Computed values

silicon (Si) (Fd-3m), Ru on an interstitial site at the Shockley partial with a 90° angle between Burgers vector and dislocation line, Burgers vector 1/6⟨112⟩, line along ⟨110⟩, glide plane (111), core structure: glide set, with the double-period reconstruction, one defect per 15.4 Å of line by DFT-r2SCAN => distance from Ru to its nearest atom (in the bulk, charge 0) 2.44 Å, Löwdin charge of Ru (in the bulk, charge 0) 0.22 e, Hirshfeld moment of Ru (in the bulk, charge 0) 0.96 μB, relaxation volume (in the bulk, charge 0) 2.2 Å³